DFT results

copper selenide (Cu2Se) [C2/c], element: Cu, temperature: 600, vacancies: 0 / PET-MAD corrected by r2SCAN, by classical dynamics (remark: an upper limit) / log tracer diffusion coefficient of Cu (or its upper limit) at 600 K in the perfect crystal: -5.18 log₁₀ of cm²/s / log10 of Cu's ionic conductivity (or its upper limit) at 600 K in the perfect crystal, in dynamics under a potential corrected by DFT: 0.18 S/cm
Hf3CuN3Se2 [R-3m], element: Cu, temperature: 600, vacancies: 0 / PET-MAD corrected by r2SCAN, by classical dynamics / log tracer diffusion coefficient of Cu (or its upper limit) at 600 K in the perfect crystal: -5.33 log₁₀ of cm²/s / log10 of Cu's ionic conductivity (or its upper limit) at 600 K in the perfect crystal, in dynamics under a potential corrected by DFT: -0.69 S/cm
Cu7Se4 [P-3m1] / PET-MAD corrected by r2SCAN, by classical dynamics / log tracer diffusion coefficient of Cu (or its upper limit) at 600 K in the perfect crystal: -5.44 log₁₀ of cm²/s
copper sulfide (Cu2S) [Cmcm], element: Cu, temperature: 600, vacancies: 0 / PET-MAD corrected by r2SCAN, by classical dynamics / log tracer diffusion coefficient of Cu (or its upper limit) at 600 K in the perfect crystal: -5.04 log₁₀ of cm²/s / activation energy of Cu's diffusion in the perfect crystal, in dynamics under a potential corrected by DFT: 0.20 eV
sodium copper sulfide (NaCu5S3) [Cmcm], element: Cu, temperature: 600, vacancies: 0 / PET-MAD corrected by r2SCAN, by classical dynamics / log tracer diffusion coefficient of Cu (or its upper limit) at 600 K in the perfect crystal: -5.24 log₁₀ of cm²/s / log10 of Cu's ionic conductivity (or its upper limit) at 600 K in the perfect crystal, in dynamics under a potential corrected by DFT: 0.09 S/cm / activation energy of Cu's diffusion in the perfect crystal, in dynamics under a potential corrected by DFT: 0.16 eV
Cu2Ni2Mo3O12 [C2/c], element: Cu, temperature: 600, vacancies: 0 / PET-OMat corrected by r2SCAN+U, by classical dynamics (remark: an upper limit) / log tracer diffusion coefficient of Cu (or its upper limit) at 600 K in the perfect crystal: -8.28 log₁₀ of cm²/s / log10 of Cu's ionic conductivity (or its upper limit) at 600 K in the perfect crystal, in dynamics under a potential corrected by DFT: -3.74 S/cm
copper iron sulfide (Cu3FeS4) [I-42m] / PET-OMat corrected by r2SCAN, by classical dynamics (remark: an upper limit) / log tracer diffusion coefficient of Cu (or its upper limit) at 600 K in the perfect crystal: -8.51 log₁₀ of cm²/s